Calculated properties

At the HSE06 level, tetragonal ScZrGe₂As₂ in P4mm shows an atomic volume of 18.9 Å3/atom. According to PBEsol, monoclinic Li₂InAlSe₂S₂ in C2 has an electron band mass of 0.29 m_0. According to AM05, TiNbWAg in Pmmm (on the lattice of TiNbWRu) has a density of states N(E) averaged over approximately EF ± 0.2 eV of 0.806 states/eV per atom and an average Fermi velocity of 4.075 10⁵ m/s. At the r²SCAN level, monoclinic Sc₂AlIn₃Se₆ in Cm shows a formation energy per atom of -1.13 eV atom⁻¹.